Computed values

Compound	Symmetry	Case	Method	Unit-cell edge length a [angstrom]	Lattice parameter c [angstrom]	Mean dopant-site bond length (CN = 4) [angstrom]	Relative change in mean atomic volume [%]
LaYO3	P-6m2	As substituting for O, 1 in 18	r2SCAN	6.367	3.187	2.824	6.561